Calculated properties

Calculations on gaseous PbCl2 (name: lead dichloride) with binary-encounter-Bethe (BEB) theory on G0W0 levels//ωB97X-D3(BJ) (remark: this method missed its lab check; too low, as an outer core shell is left out) yield a peak electron-impact total ionization cross section (TICS) of 11.6 Å².
Calculations on the gas-phase dissociative ionization e⁻ + YCp2(SH) → YCp2⁺ + SH + 2 e⁻ with r²SCAN-D4//ωB97X-D3(BJ) (remark: not checked against measurements) yield a 0 K thermochemical threshold energy of 8.99 eV.
Calculations on a Re dopant on a C site in 4H-SiC in P6_3mc, no. 186 (polytype 4H, Re relaxed away from the quasi-cubic C position, defect charge +1, 2 unpaired electrons, phonon scattering by carriers excluded, mean over directions) with r²SCAN + T-matrix and Boltzmann transport (remark: this method missed its lab check on dopants that give free carriers; the defect's scattering is probably a little low; leaves out scattering by the defect's spin or reorientation) yield a lattice contribution to the thermal conductivity at 300 K with 1 × 10¹⁷ defects per cm³ of 422 W/mK, a phonon thermal conductivity at 300 K and a defect density of 1 × 10¹⁸ cm⁻³ of 384 W/mK, a lattice thermal conductivity at 300 K for a defect concentration of 1 × 10¹⁹ cm⁻³ of 271 W/mK and a κL at 300 K with 1 × 10²⁰ defects/cm³ of 108 W/mK.
Calculations on a surface Si atom (bonded to 4 N; 0.6 Å below the adsorbate-free surface's top heavy atom; one of 3 alike) beside intact adsorbed EtOH on pristine β-Si3N4(10-10) (surface coverage 0.76 nm⁻²) with r²SCAN ΔSCF on r²SCAN+rVV10 geometries (remark: its lab check passed, but had no case like this; a bond of the surface opens) yield a Si 2p3/2 core ionization energy (relative to the vacuum level of the surface with no adsorbate, calibrated using one experimental peak) of 108.29 eV, a Si 2p3/2 chemical shift referenced to the substrate's own Si 2p3/2 line of 0.90 eV, a Si 2p3/2 initial-state shift vs. the substrate line of 0.99 eV and a final-state component of the Si 2p3/2 CLS (referenced to the substrate line) of -0.09 eV.
Calculations on Ca diffusion via vacancies in HfB2 in P6/mmm, no. 191 (Hf sublattice, paired with V_Hf, rich limits at the elemental references or the onset of spontaneous vacancy formation, other compounds not considered) with optB86b-vdW on r²SCAN geometries (remark: the same calculation in r2SCAN missed its lab check; may not be converged with the cell's size; diffusion in real samples may be far faster) yield an activation energy of diffusion with equilibrium vacancies, Hf-rich of 11.26 eV and an activation energy of diffusion with equilibrium vacancies, B-rich of 8.14 eV.
With r²SCAN-D4/SMD//B3LYP-D4, we obtain for Si–N bond cleavage in SiH(OH)2-NHSiH3 (a silicon nitride cluster model) by HF2⁻ with NH4⁺ in aqueous solution (extra explicit H2O: 3, etchant: 1 mol/L, preassociated, mechanism: associative) (remark: this method missed its lab check; ωB97M-V's Si-N barriers are far below those from measured etch rates) a Δ‡G at 25 °C (greatest increase from the reactants or any preceding local minimum) of 38.9 kJ mol⁻¹ and a log10 of the pseudo-first-order Eyring rate constant per bond in s⁻¹ at 25 °C and 1 mol/L preassociated etchant of 6.0.
Calculations on oxygen vacancy in amorphous Sn–Zn–O (Sn:Zn = 2:1) with DD-PBE0 (remark: a learned potential made the glass; not checked against measurements; some of its traps are shallow in r2SCAN, and may ionise in a larger cell) yield a σ[ε(+2/0)], site-to-site of 0.46 eV, a SD of the (+2/0) CTL over sites, with any downhill hop taken in both charge states of 0.45 eV and a σ of the (+2/0) transition level over sites, same site for both charge states of 0.26 eV.
Calculations on RhCp(CO)2 adsorbed on Rh(211) precovered with 7.9 O per nm² (1.78 nm² cell) with rev-vdW-DF2 (remark: this method missed its lab check on clean surfaces; the layer rearranges into a higher form than its reference, and a lower one may exist; an adsorbate's ring lies on the surface, and has nearly left its metal; a bond is so stretched that an adsorbate may be little more than its pieces; it may split as it lands) yield a change in E_ads with respect to the pristine surface (positive = less strongly bound) of 2.66 eV.
Calculations on an N atom (bonded to 2 C and Sn; one of 2 alike) of intact adsorbed Sn(NMe2)4 on bare W(110) (coverage 0.88 per nm²) with r²SCAN ΔSCF on r²SCAN+rVV10 geometries (remark: its lab check passed, but had no case like this; at best metastable, as a reacted form is lower) yield a N 1s core-level binding energy relative to EF (calibrated against one experimental peak) of 397.55 eV.
Calculations on a single B atom adsorbed on clean MgO(100) with HSE06//r²SCAN+rVV10 (remark: the same calculation in r2SCAN+rVV10 missed its lab check on barriers) yield a lowest-barrier direction's hop activation energy of 1.380 eV.
With BEEF-vdW on rev-vdW-DF2 geometries, we obtain for an ordered monolayer of the silanetriol C8H20O3Si (O-H* + R-Si(OH)3 → O-Si(OH)2R* + H2O, R = octyl) on Si(111), with one OH on each top Si atom (packing density 3.13 molecules/nm², 2 per supercell) (remark: not checked against measurements; the silanes aren't cross-linked) a per-molecule reaction energy ΔEr (from the uncoated surface and gaseous reactant, ΔEr < 0 favorable) of -1.20 eV.
With r2SCAN meta-GGA, we obtain for a Zn atom (bonded to 4 O; 3.95 Å from the defect) at an O vacancy holding two H (charge +2; as one H on metal and a hydroxyl; the missing O was bonded to 1 Ga and 3 Zn; nearest metals Ga at 1.7 Å, Zn at 2.1 Å, Zn at 2.1 Å, Zn at 2.3 Å and Zn at 3.4 Å) in amorphous ternary oxide containing gallium and zinc in a mole ratio of 1 to 5 (remark: not checked against measurements; a learned potential made the glass; without the cell's charged background, about 0.2 eV higher per unit of positive charge; with the core hole its sign may differ) a Zn 1s BE shift (initial state only) vs. mean Zn BE of the defect-free film of 0.08 eV and a Zn 1s binding energy shift without final-state effects, relative to the same atom in the absence of the defect of 0.39 eV.
Calculations on an O atom (bonded to 3 Ga; 2.84 Å from the defect) at interstitial H (charge -1; as H on metal; nearest metals Ga at 1.6 Å, Zn at 2.4 Å, Ga at 2.8 Å, Zn at 2.9 Å and Ga at 3.0 Å) in amorphous phase of In-Ga-Zn-O with 1:4:1 cation stoichiometry with LAK on r²SCAN geometries (remark: such values missed their lab check; a learned potential made the glass; usually not the lowest form at this charge; the sign means little, as η is near 1) yield a NQCC C_Q for ¹⁷O of 3.58 MHz.
Calculations on Ga(OH)F2 + H2O → Ga(OH)2F + HF (gas-phase protonolysis) with CCSD(T)//ωB97X-D3(BJ) yield an enthalpy of reaction at 298 K of 16.3 kJ mol⁻¹.
With rev-vdW-DF2, we obtain for O* adlayer on Al/Cu-terminated θ-CuAl2(101) (1.41 nm² surface supercell) (remark: the surface itself rearranges; lies above a mixture of thinner and denser layers in rev-vdW-DF2) a work function for an areal density of 6.4 adsorbates per nm² of 4.66 eV, an adsorbate Bader charge, averaged over the adlayer, at 6.4 adsorbates/nm² of -1.68 e, a work function for an areal density of 8.5 adsorbates per nm² of 4.57 eV, an adsorbate Bader charge, averaged over the adlayer, at 8.5 adsorbates/nm² of -1.68 e, a work function for an areal density of 10.7 adsorbates per nm² of 4.71 eV and an adsorbate Bader charge, averaged over the adlayer, at 10.7 adsorbates/nm² of -1.65 e.
Calculations on a Ga atom (bonded to 4 O and 1 H; to 5 O without the defect; 1.79 Å from the defect) at an O vacancy holding one H (charge +1; as H on metal; the missing O was bonded to 2 Ga and 2 Zn; nearest metals Zn at 1.9 Å, Ga at 1.9 Å, Zn at 2.4 Å, Ga at 2.4 Å and Zn at 3.4 Å) in amorphous ternary oxide containing gallium and zinc in a mole ratio of 2 to 1 with r2SCAN meta-GGA (remark: not checked against measurements; a learned potential made the glass; without the cell's charged background, about 0.2 eV higher per unit of positive charge; with the core hole its sign may differ) yield a Ga 1s BE shift (initial state only) vs. mean Ga BE of the defect-free film of 0.24 eV and a Ga 1s binding energy shift without final-state effects, relative to the same atom in the absence of the defect of 0.47 eV.
With r²SCAN with a full core hole, we obtain for an O atom (neighbours Ga at 1.94 Å (which has 5 O), Ga at 1.98 Å (5 O), Zn at 1.99 Å (4 O), Zn at 2.48 Å (4 O); 2.53 Å from the defect) at an O vacancy (charge 0; the missing O was bonded to 1 In and 2 Zn; nearest metals Zn at 1.6 Å, In at 1.6 Å, Zn at 1.9 Å, Ga at 3.4 Å and Ga at 3.6 Å) in amorphous phase of In-Ga-Zn-O with 1:2:1 cation stoichiometry (remark: such values missed their lab check; a learned potential made the glass) an O K-edge absorption onset shift relative to the same atom without the defect of -0.62 eV and a change in oxygen K-edge X-ray absorption centroid energy from that of the same atom without the defect of -0.16 eV.
Calculations on one CO2 molecule in amorphous GeSe2 with transition-state theory on PBE0-D3(BJ) on r²SCAN+rVV10 geometries (remark: not checked against measurements; a learned potential made the glass; uncertain by an order of magnitude or more; a real film may be far more permeable; in some cells counted from a lower form of the glass, or the top is approximate, as no saddle converged) yield a decadic logarithm of the gas permeability coefficient in mol/(m s Pa), low-concentration limit, 200 °C, median of 5 model cells of -19.7 and a decadic logarithm of the gas permeability coefficient in mol/(m s Pa), low-concentration limit, 400 °C, median of 5 model cells of -18.3.
Calculations on a surface O atom (bonded to H and In, and to In of the adsorbate; 0.7 Å above the adsorbate-free surface's top heavy atom) beside the adsorbed product of the step O-H* + InMe3 → O-InMe2* + CH4 on hydroxylated bixbyite In2O3(111), with 3.4 bridging OH per nm² (coverage 0.56 per nm²) with HSE06 ΔSCF on r²SCAN+rVV10 geometries (remark: its lab check passed, but had no case like this; the product may have lower forms) yield an O 1s core ionization energy (relative to the vacuum level of the surface with no adsorbate, calibrated using one experimental peak) of 535.65 eV and an O 1s chemical shift referenced to the substrate's own O 1s line of 1.82 eV.
With LAK on r²SCAN geometries, we obtain for ZnTe (space group F-43m) doped with Al to 1.1×10²¹ cm⁻³ (6.25% substitution of Zn) (regular array of uncharged dopant atoms, r2SCAN+rVV10-optimized cell of the undoped host, spin-orbit effects omitted) (remark: the same calculation in HSE06 missed its lab check) a band-filling shift of the absorption edge for as many electrons in the rigid bands of the dopant-free host of 0.635 eV, a rigid-band electron optical effective mass of the undoped host at equal carrier density of 0.290 m₀ and an unscreened plasma frequency ħω_p (rigid-band model of the undoped host, same electron density) of 2.30 eV.
Calculations on a Be dopant on a Ga site adjacent to a P dopant on a N site in α-GaN (charge 0, spin 1/2, about Cs symmetry, nucleus: N with 1 Be at 1.74 Å and 3 Ga at 1.94 to 1.97 Å, 3.02 Å from the atom with the most spin) with HSE06 hybrid DFT yield a ¹⁴N Fermi contact hyperfine constant of 9.72 MHz, a dipolar hyperfine coupling T of ¹⁴N (A∥ = A_iso + 2T) of 3.92 MHz, a spin density integrated over the atom's Voronoi cell of 0.074 electrons, a site-projected net spin of s character (PAW sphere) of 0.004 electrons and a local p-channel spin population (PAW-sphere projection) of 0.053 electrons.
Calculations on a Sb dopant on a Hf site in HfSiO4 in I4_1/amd, no. 141 (total magnetization (μB): 0 for q = -3, 1 for q = -4) with HISS (remark: one charge is never the lowest (negative U); this method missed its lab check) yield a (3-/4-) transition level above the valence band of 7.43 eV and a (3-/4-) transition level below the conduction band of 0.78 eV.
With ωB97M-V/SMD//B3LYP-D4, we obtain for the second transition state in the aqueous cleavage of the Ge-Ge bond of GeH2(GeH3)-GeH3 (a cluster model of germanium) by OH⁻ (2 further explicit waters, etchant at 1 mol/L, direct path with no adduct; at this point: H transfer) an IAO atomic charge at the Ge centre of 0.67 e and an intrinsic atomic orbital (IAO) charge of the departing germanium of -0.04 e.
With TASK on r²SCAN geometries, we obtain for SiGe (F-43m) with Pb on 1.56% of the Ge sites (3.7×10²⁰ cm⁻³) (ordered alloy, periodic array of neutral dopants, at the undoped r2SCAN lattice, no spin-orbit coupling) (remark: not checked against measurements) a number of free carriers per dopant atom in the host bands of 0.00.